{"formula": "an As vacancy near the interface of Al2O3 on Ga-terminated GaAs(001)", "case": "7.6 Å into the GaAs from interface 1, the upper cation-terminated (001) face of GaAs against Al2O3, at a site bonded to 4 Ga", "xc": "HSE06", "remark": "one site in one model; this method missed its lab check", "isotropic Ga-69 hyperfine coupling constant of the atom with the largest spin density, charge state 0 [MHz]": 1890.6}